Computed values

HSE gives RbK₂H₂F (110) in #139 (film thickness 8.4 Å) an electron affinity of 0.6 eV.
LDA predicts that SnGe₅ (110) in #36 (film thickness: 12.3 Å, termination: H) has an electron affinity of 3.8 eV.
HISS+SOC predicts that ordered Cd₀.₈Zn₀.₂S₀.₈Se₀.₂ (100) in #44 (film thickness 8.1 Å) has an electron affinity of 3.8 eV.
HSE predicts that Si₂GeN₄ (010) in #11 (film thickness 5.9 Å) has an electron affinity of 4.0 eV.
rev-vdW-DF2 predicts that RbAg₃Te₂ (110) in #12 (film thickness 13.0 Å) has an electron affinity of 3.5 eV.
r²SCAN predicts that ordered In₂S₁.₅Se₁.₅ (100) in #5 (film thickness 14.7 Å) has an electron affinity of 5.3 eV.
WC predicts that BeP₂ (001) in #15 (film thickness 11.2 Å) has an electron affinity of 3.9 eV.
HLE16 gives Cu₂HfSe₃ (110) in #12 (film thickness 3.7 Å) an electron affinity of 5.5 eV.
optB88-vdW gives In₂AlAs₃ (110) in #36 (film thickness 4.1 Å) an electron affinity of 3.6 eV.
GGA-PBEsol predicts that a vanadium dopant on a Hf site in a sheet of Hf₃S₄Se₂ (1 out of 12) has an electron affinity of 5.7 eV.
LDA predicts that a neutral S vacancy (site 4 of 4) in a sheet of ScPS4 (36-atom cell) (remark: doubtful) has an electron affinity of 4.8 eV.
r²SCAN predicts that ordered In₀.₆Ga₀.₄P (100) in #119 (film thickness 4.0 Å) has an electron affinity of 3.8 eV.